With r²SCAN+rVV10, we obtain for P42/nmc tetragonal HfO2, Ag on 6.25% of cation sites, compensating O vacancies on 4.69% of O sites (fully relaxed, single Hf30Ag2O61 SQS) (remark: the tetragonal cell is distorted, and is tetragonal only on average) a mean net Bader charge of Ag of 0.68 e, a mean net Bader charge of Hf of 2.73 e and a mean net Bader charge of O of -1.36 e.